DFT results

interstitial H in amorphous In-Sn-Zn oxide (In:Sn:Zn = 4:1:1), mean over sites
functional: HSE06 (relaxed in HSE06) + transition-state theory with r2SCAN prefactors
remark: a learned potential made the glass; not checked against measurements
log10 of the proton hop rate (s⁻¹) to another O, lowest-barrier hop, charge state +1, 100 °C: 6.5
log10 of the proton hop rate (s⁻¹) to another O, lowest-barrier hop, charge state +1, 250 °C: 8.3

the aqueous cleavage of the Zr-O bond of Zr(OH)3-OZr(OH)3 (a cluster model of ZrO2) by OH⁻, 3 further explicit waters, etchant at 1 mol/L, hydrolysis
functional: ωB97M-V/SMD//B3LYP-D4
remark: this method missed its lab check; the metal has fewer neighbors than in many solids, so may react far more easily than its film; the metal may hold too few waters; ωB97M-V's barriers on metals are below measured ones; forms with a further bridge, which can be much lower, were left out
Gibbs free energy barrier at 25 °C (largest rise from the reactants or any preceding minimum): 47.3 kJ mol⁻¹
log₁₀(k_TST/s⁻¹) per bond (25 °C, [etchant] = 1 M): 4.5

clean Si-Co-Si trilayer-terminated CoSi2(111), N atom (bonded to H, N and C) of intact adsorbed benzotriazole, adsorbed at an areal density of 0.91/nm²
functional: r2SCAN+rVV10
bonded N–H distance: 1.01 Å
bonded N–N distance: 1.34 Å
bonded N–C distance: 1.37 Å
height z (z = 0 at the top heavy atom of the adsorbate-free surface): 2.6 Å

Al(C5H5)Cl2* → AlCl2* + C5H5* over Al/Ru-terminated RuAl(110)
functional: harmonic transition-state theory on r2SCAN+rVV10//rev-vdW-DF2
remark: the same calculation in rev-vdW-DF2 missed its lab check on barriers; an adsorbate's ring lies on the surface, and has nearly left its metal; the slab's lower magnetic state isn't used
log10 k_fwd (s⁻¹) at 200 °C: 8.4
log10 k_fwd (s⁻¹) at 300 °C: 9.3
log10 k_fwd (s⁻¹) at 400 °C: 10.0

Al2O3-covered 4H-SiC(0001), C atom (bonded to 4 Si at 1.86 to 1.91 Å; 2.2 Å from the defect's centre; 3.9 Å into the 4H-SiC from the interface at the Si face (0001) of 4H-SiC) at interstitial H (charge -1; 5.2 Å into the 4H-SiC from the interface at the Si face (0001) of 4H-SiC) in a stack
functional: hybrid DFT (HSE06)
remark: one small model of the interface
ground-state IAO charge of C: -1.07 e

beta-silicon nitride, substitutional phosphorus impurity at the silicon site adjacent to a substitutional magnesium impurity at the silicon site, 0 charge state, S = 1/2, symmetry close to C1
functional: r2SCAN on HSE06 geometries
integrated spin density summed over all Mg sites: 0.00 electrons
integrated spin density summed over all N sites: 1.00 electrons
integrated spin density summed over all P sites: 0.00 electrons
integrated spin density summed over all Si sites: 0.00 electrons

Ge vacancy near the Al2O3/Ge(001) interface, 0.6 Å into the Ge from interface 1, the upper (001) face of Ge against Al2O3, at a site bonded to 2 Ge + 2 O, Fermi level at the VBM of Ge, against Ge
functional: DFT (r2SCAN)
remark: one site in one model; includes a wider rearrangement of the stack; the carrier is trapped on other atoms nearby; its rebonding leaves an atom further out short of a bond; not converged with the cell's size; not checked against measurements
E^f (q = -1): 1.61 eV

zinc-blende gallium antimonide, manganese in an interstitial position
functional: r2SCAN+rVV10
remark: this charge state isn't settled
nearest-neighbor Mn-Ga distance (charge state +2): 2.66 Å
nearest-neighbor Mn-Ga distance (charge state +1): 2.59 Å

amorphous GeS2, one CO2 molecule, at one cell's lowest site, centred 3.14 Å from the nearest atom of the undisturbed glass, closest contact O to S 3.13 Å
functional: r2SCAN on r2SCAN+rVV10 geometries
remark: not checked against measurements; a learned potential made the glass
solution energy E_sol (gas-phase reference, negative = bound): -0.17 eV

Ga–O scission by HCl(aq) in a cluster model of In, Ga, Zn or Sn oxide such as IGZO or ITO (Ga(OH)2(H2O)–OZn(OH)(H2O)2), 3 extra explicit H2O, [preassociated etchant] = 1 M, via initial coordination of the entering group to the metal
functional: ωB97M-V/SMD//B3LYP-D4
remark: this method missed its lab check; the metal has fewer neighbors than in many solids, so may react far more easily than its film; the metal may hold too few waters; ωB97M-V's barriers on metals are below measured ones; forms with a further bridge, which can be much lower, were left out
Gibbs free energy barrier at 25 °C (largest rise from the reactants or any preceding minimum): 51.7 kJ mol⁻¹
common logarithm of the transition-state theory (TST) rate per bond per second with 1 molar pre-associated etchant at 25 °C: 3.7

cubic scandia (#206), substitutional nitrogen impurity at the oxygen site adjacent to a substitutional magnesium impurity at the scandium site, most stable geometry for each charge state
functional: hybrid DFT (HSE06)
remark: the supercell may bias an open shell's anisotropy; not checked against measurements
thermodynamic transition level ε(+2/+1) relative to the valence band maximum at a hydrostatic volumetric strain of -1.5%: 2.089 eV
thermodynamic transition level ε(+2/+1) relative to the valence band maximum at a hydrostatic volumetric strain of +1.5%: 2.223 eV
defect level (+2/+1) above E_v with +2% biaxial strain in the (001) plane, in the energetically preferred orientation: 2.146 eV
(+2/+1) charge transition level above the VBM at -1% strain under uniaxial stress along [110], most favorable defect orientation: 2.104 eV
(+2/+1) charge transition level above the VBM at +1% strain under uniaxial stress along [110], most favorable defect orientation: 2.151 eV

ScAl (#221), free-standing [110] NW (diameter 1.36 nm), 36 atoms per unit cell, composition Al18Sc18
functional: DFT (r2SCAN)
proportion of bulk bonds up to 3.51 Å long missing from the unrelaxed as-cut structure: 22 %
fraction of undercoordinated atoms in the ideal bulk-cut structure: 67 %

amorphous indium gallium oxide with an atomic In:Ga ratio of 1:2, random atom, defects: none
functional: r2SCAN ΔSCF
remark: not checked against measurements; a learned potential made the glass
avg. ΔBE(Ga 2p) (16 sites, vs. mean Ga BE of the defect-free film): -0.12 eV
shift in Ga 2p core-electron binding energy (ΔCEBE) from the Ga average of the film without defects, minimum of 16 sites: -0.53 eV
maximum ΔE_B(Ga 2p) over 16 sites, referenced to the mean for Ga in the defect-free film: 0.31 eV
dispersion (1 s.d.) of gallium 2p core-level shifts among 16 sites: 0.25 eV
Ga 2p core-level shift (CLS) averaged over the 7 sites with 4 O as bonded neighbours and referenced to the mean Ga binding energy in the defect-free film: -0.16 eV
Ga 2p core-level shift (CLS) averaged over the 8 sites with 5 O as bonded neighbours and referenced to the mean Ga binding energy in the defect-free film: -0.09 eV

P_Si + H near the HfO2/Si(001) interface, top interface HfO2/Si(001), no. 1, 0.4 Å on the Si side
functional: HISS
remark: one site in one model; includes a wider rearrangement of the stack; the passivant doesn't stay bonded at the defect; not checked against measurements
binding energy of H relative to a free H atom (positive if bound), charge state +1 before and after binding: 0.77 eV
dissociation energy to release a free H atom with the Fermi level at the VBM of Si (positive if bound): 2.18 eV

Si(110), with one H on each top Si atom, ordered monolayer of the alkyne C8H6 (Si-H* + R-C≡CH → Si-CH=CHR*, R = phenyl), 3.19 molecules per nm², 2 per cell
functional: rev-vdW-DF2
average number of bonds formed with the substrate: 1 per molecule
average length of the bonds between the molecule's carbon and surface silicon: 1.87 Å

zircon-type ZrSiO4, substitutional gold impurity at the zirconium site, chemical potentials referenced to the elemental phases
functional: r2SCAN with HSE06 band edges
remark: not checked against measurements
formation energy (E_F = E_g/2): 13.24 eV
most stable charge state with the Fermi level at midgap: -2 e

free-standing fluorite (Fm-3m) CeO2(111) slab with 5 cation layers, NH3 coverage of 3 per 51 Å² on each side
functional: r2SCAN+rVV10
remark: not checked against measurements
average net atomic charge (Bader) of surface oxygen with 4 cation neighbors: -1.18 e

decomposition of surface-bound CH3CH2OH to surface-bound CH2CH2OH and H on Rh(111) with 3.0 coadsorbed PF3 per nm², supercell area of 1.01 nm²
functional: rev-vdW-DF2
C-H bond length in the transition state (breaking bond): 1.52 Å
magnitude of the imaginary vibrational wavenumber at the saddle point, slab kept rigid: 892 cm⁻¹
net QTAIM charge on the adsorbate in the transition state: 0.07 e
zero-point energy contribution to the forward activation barrier: -0.16 eV

(OH + H)/Ge(100)-(2×1) with one pair on every dimer and all pairs oriented alike along the row, band of the Ge-O stretch of OH bonded to Ge (4 modes per cell) at the reacting site before the step O-H* + HfCl4 → O-HfCl3* + HCl, 1.3 nm² surface cell
functional: r2SCAN+rVV10
bond length averaged over the stretching bonds: 1.810 Å
Cartesian IFC between the bonded atoms in the bond direction: 18.8 eV/Å²

a-Si2N2O slab carrying 1.7 NH2, 3.4 OH and 3.4 NH per nm² of surface, etch step (*O)SiF3 + HCl(g) → *OH + SiClF3(g) (HCl breaking the last Si-O back bond; once the site has reacted with 2 HF; the site also has a dative bond to *NH2), reacting Si with initial Si–F 1.64, 1.64, 1.67 Å, Si–N 1.75 Å and Si–O 1.77 Å, 1.77 Å bond cleaved, 1.18 nm² supercell
functional: r2SCAN+rVV10
remark: this method missed its lab check on barriers; a higher saddle may lie on the way; a proton is already shared or passed in the adsorbed state; includes a rearrangement after desorption; its edge-sharing tetrahedra may be unusually reactive; one patch of a glass that a learned potential made; one site of one small amorphous model; other bonds change too; the reference surface relaxed to a lower form; the surface is metastable, as it has a lower form
overall energy barrier (largest increase from any state to a subsequent one, including desorption): 2.94 eV

the reaction Ru(CO)4* → Ru(CO)3* + CO* on Ru/Si-terminated CsCl-type RuSi(110) precovered with 3.1 N(CH3)2 per nm², 0.97 nm² cell
functional: harmonic transition-state theory on r2SCAN+rVV10//rev-vdW-DF2
remark: the same calculation in rev-vdW-DF2 missed its lab check on clean surfaces' barriers; the surface itself rearranges; may be too fast, as any rise to the separated fragments isn't counted
log10 k_fwd (s⁻¹) at 200 °C: 2.5
log10 k_fwd (s⁻¹) at 300 °C: 4.2
log10 k_fwd (s⁻¹) at 400 °C: 5.4
log10(reaction probability per collision from the gas) at 300 °C, site blocking by the layer ignored: 0.0

4H-silicon carbide, substitutional titanium impurity at the silicon site adjacent to a substitutional oxygen impurity at the carbon site, 4H polytype, charge 0, on the C site with 4 Si at 1.88 to 1.90 Å and the Si site with 4 C at 1.88 to 1.89 Å, atom: O with 2 Si at 1.69 Å and 1 Ti at 2.10 Å, part of the defect
functional: HSE06 ΔSCF on r2SCAN geometries
remark: such values missed their lab check; the ground state's spin is unsure
O 1s XPS chemical shift vs. O on the C site (q = +2): -2.21 eV

one N2 molecule on free-standing monolayer 1H-WS2 with two S vacancies, one in each face at the closest possible separation, physisorbed
functional: HSE06-D3(BJ) on r2SCAN+rVV10 geometries
remark: the molecule can also react with the sheet
computed E_g at Γ (79-atom periodic sheet): 1.82 eV

amorphous SiO2 with 4.1 OH per nm², band of the bend of OH bonded to Si (mixed with the Si-O stretch of OH bonded to Si; motion of the slab's own bonds; the lower in wavenumber of 2 such; 5 modes per cell) at the reacting site before the step O-H* + HfCl4 → O-HfCl3* + HCl, 1.5 nm² cell
functional: r2SCAN+rVV10
remark: not checked against measurements; one small patch, and a learned potential made the glass
IR intensity per cell with the field normal to the surface: 150 km/mol

the reaction Ir(hfac)(CO)2* → Ir(hfac)(CO)* + CO* on Ir(211) precovered with 4.4 Al per nm², 1.82 nm² cell, hfac: hexafluoroacetylacetonate
functional: harmonic transition-state theory on r2SCAN+rVV10//rev-vdW-DF2
remark: the same calculation in rev-vdW-DF2 missed its lab check on clean surfaces' barriers; it may split as it lands; may be too fast, as any rise to the separated fragments isn't counted
log10 k_fwd (s⁻¹) at 200 °C: 9.7
log10 k_fwd (s⁻¹) at 300 °C: 10.3
log10 k_fwd (s⁻¹) at 400 °C: 10.8

C (Fd-3m), Er on C's site, charge +1, no free-carrier scattering, 1e20 defects/cm³
functional: r2SCAN + T-matrix and Boltzmann transport
remark: this method missed its lab check on dopants that give free carriers; may not be converged in the phonon mesh; rough, as its electronic state depends on the k-points; its structure depends on the supercell's size
phonon thermal conductivity at 300 K with the defect's mass mismatch but unchanged force constants: 500 W/m·K
κ_L (300 K, defect IFC perturbation only): 421 W/m·K

SiH2I2 on GaN(0001) with 75% of top Ga sites capped by OH and 25% by H2O, 0.95 intact molecules per nm²
functional: RPBE-D3//r2SCAN+rVV10
remark: not checked against measurements; the slab has an unscreened polarization field; the surface is metastable, as it has a lower form; at best metastable, as a reacted form is lower in r2SCAN+rVV10; a bond of the surface opens
ΔE_ads (negative means binding): -0.39 eV

amorphous indium gallium oxide with an atomic In:Ga ratio of 3:1, In atom (with a share of the trapped electrons; neighbours O at 2.13, 2.16, 2.22 and 2.23 Å; nearest metal Ga at 2.68 Å; 1.6 Å from the defect) at an O vacancy (charge 0; the missing O was bonded to 2 In and 1 Ga; nearest metals In at 1.6 Å, Ga at 1.6 Å, In at 2.3 Å, In at 3.2 Å and Ga at 3.5 Å)
functional: DFT (r2SCAN)
remark: a learned potential made the glass
Δn_s in the atomic sphere relative to the same atom without the defect: 0.10

one adsorbed Cu atom on the bare (110) surface of GaAs
functional: transition-state theory on r2SCAN+rVV10
remark: this method missed its lab check on barriers; the search for paths was incomplete; the adatom is metastable, as it's lower once it enters or rearranges the surface; the prefactor is assumed, and may be tenfold off
hopping rate per path in the second easiest direction at 25 °C: 88000 s⁻¹
hopping rate per path in the second easiest direction at 100 °C: 2.7e+06 s⁻¹
hopping rate per path in the second easiest direction at 250 °C: 1.4e+08 s⁻¹
hopping rate per path in the second easiest direction at 400 °C: 1.2e+09 s⁻¹

In-Ga-Zn oxide (amorphous, 2:3:1 metal atomic ratio), O atom (bonded to 2 In, 1 Ga and 1 Zn; 2.96 Å from the defect) at interstitial H (charge +1; as a hydroxyl; nearest metals In at 2.5 Å, In at 2.6 Å, In at 2.8 Å, In at 2.9 Å and Ga at 3.1 Å)
functional: DFT (r2SCAN)
remark: such values missed their lab check; a learned potential made the glass
¹⁷O quadrupolar coupling constant C_Q: -1.28 MHz
asymmetry parameter of the nuclear quadrupole interaction: 0.40

Si–O bond scission of Si(CH3)2–O by aqueous OH⁻ in cyclic Si(CH3)2O(SiH2O)3 (cluster model for a low-dielectric-constant organosilicate), associative pathway, 3 additional explicit waters, etchant concentration 1 mol/L
functional: LC-ωPBE-D3(BJ)/SMD//B3LYP-D4
remark: this method missed its lab check
ΔG(separated reactants → reactant complex) at 25 °C: 39.9 kJ mol⁻¹
Gibbs free energy of the first transition state (Si-O bond formation) relative to the separated reactants at 25 °C: 74.3 kJ mol⁻¹
Gibbs energy of the addition intermediate at 25 °C measured from the isolated reactants: 51.5 kJ mol⁻¹
ΔG_TS2 relative to the free reactants (Si-O breaking, T = 25 °C): 61.3 kJ mol⁻¹
product-complex free energy at 25 °C, referenced to the free reactants: -1.1 kJ mol⁻¹

wurtzite zinc(II) oxide, oxygen monovacancy adjacent to a substitutional silver impurity at the zinc site, charge +2, spin 1/2, about Cs symmetry, nucleus: O with 3 Zn at 1.94 to 2.00 Å and 1 Ag at 2.04 Å, 2.04 Å from the atom with the most spin, mean of 2 alike
functional: DD-PBE0 on HSE06 geometries
isotropic ¹⁷O hyperfine constant A_iso: -17.4 MHz
axial component of the ¹⁷O hyperfine tensor, (A∥ − A_iso)/2: -22.8 MHz
C_Q(¹⁷O): -2.24 MHz
Voronoi atomic spin population ρ: 0.135 electrons